| compound | space group | system | theory | longest Ti–X distance (X = first-shell neighbor) [Å] | strain along the (010) plane normal [%] |
|---|---|---|---|---|---|
| monoclinic HfTiO4 | P21/m, No. 11 | biaxial ε_∥ = +2.4%, (010) plane | PBE | 2.044 | -1.427 |